GGA-PBEsol run on K2CoTiO4 [Pmm2, no. 25] finished: volumetric mass density = 4.357 g cm⁻³, mean nearest-neighbour (NN) spacing = 2.066 Å, lattice parameter a = 2.948 Å, b-axis lattice constant = 4.543 Å, cell parameter along the c axis = 7.086 Å, mean Co-site bond distance (CN = 6) = 2.051 Å
GGA-PBEsol run on potassium hexafluoronickelate [Fm-3m, no. 225] finished: volumetric mass density = 3.187 g cm⁻³, mean nearest-neighbour (NN) spacing = 2.026 Å, lattice parameter a = 8.056 Å, mean K-site bond distance (CN = 12) = 2.857 Å [experimental value: a = 8.124 Å (K2PtCl6 type)]
GGA-PBEsol run on Na2Mn3VO8 [R-3m] finished: volumetric mass density = 4.325 g cm⁻³, mean nearest-neighbour (NN) spacing = 1.970 Å, lattice parameter a = 5.939 Å, cell parameter along the c axis = 14.70 Å, mean Na-site bond distance (CN = 4) = 2.118 Å
GGA-PBEsol run on La3Ag [P63/mmc] finished: volumetric mass density = 7.554 g cm⁻³, mean nearest-neighbour (NN) spacing = 3.239 Å, lattice parameter a = 7.157 Å, cell parameter along the c axis = 5.199 Å, mean Ag-site bond distance (CN = 12) = 3.410 Å
PBE+D3(BJ) run on Sc2I3Br3 [R3, no. 146] finished: volumetric mass density = 4.377 g cm⁻³, mean nearest-neighbour (NN) spacing = 2.738 Å, lattice parameter a = 6.918 Å, cell parameter along the c axis = 19.51 Å, mean I-site bond distance (CN = 2) = 2.865 Å
GGA-PBE run on MgZnSi2O6 [R3, no. 146] finished: volumetric mass density = 4.366 g cm⁻³, mean nearest-neighbour (NN) spacing = 1.832 Å, lattice parameter a = 4.794 Å, cell parameter along the c axis = 13.87 Å, mean Si-site bond distance (CN = 6) = 1.813 Å
PBE+D3(BJ) run on Y2OSeTe [R3m, no. 160] finished: volumetric mass density = 5.936 g cm⁻³, mean nearest-neighbour (NN) spacing = 2.622 Å, lattice parameter a = 3.917 Å, cell parameter along the c axis = 25.29 Å, average distance from the Y site to its first coordination shell = 2.684 Å
GGA-PBE run on lanthanum oxyfluoride [F-43m, no. 216] finished: volumetric mass density = 6.031 g cm⁻³, mean nearest-neighbour (NN) spacing = 2.496 Å, lattice parameter a = 5.764 Å, d_min(La–any atom) = 2.496 Å [experimental value: LaOF (phase not stated): density = 6.02 g/cm³]